Crystal	Space group	System	Method	Remark	Result
Ta2Si	I4/mcm	0.2 at% Si above stoichiometry	RPBE + transition-state theory with r2SCAN vibrations	the same calculation in r2SCAN missed its lab check on diffusion in compounds; a lower path may exist	in-plane (basal) diffusion activation energy Q of Si at 300 °C (net atomic transport, not tracer) 4.48 eV; base-10 logarithm of the in-plane (basal) diffusion coefficient of Si for net transport rather than tracer motion, in cm²/s, at 100 °C -65.9; base-10 logarithm of the in-plane (basal) diffusion coefficient of Si for net transport rather than tracer motion, in cm²/s, at 300 °C -44.8; base-10 logarithm of the in-plane (basal) diffusion coefficient of Si for net transport rather than tracer motion, in cm²/s, at 400 °C -38.9
Rh2Si	Pnma	0.2 at% Si above stoichiometry	r2SCAN + transition-state theory with r2SCAN vibrations	this method missed its lab check on diffusion in compounds; a lower path may exist	activation energy for net-transport (non-tracer) diffusion of Si along the c axis at 300 °C 1.39 eV; log10 D_Si (cm²/s) at 100 °C, ∥ c, net transport, not tracer -24.4; log10 D_Si (cm²/s) at 300 °C, ∥ c, net transport, not tracer -17.7; log10 D_Si (cm²/s) at 400 °C, ∥ c, net transport, not tracer -15.9; pre-exponential factor of the net-transport (non-tracer) diffusion coefficient of Si along the c axis 3e-06 cm²/s; activation volume ΔV* of the net-transport diffusion coefficient of Si along c (not the tracer coefficient) 0.84 atomic volumes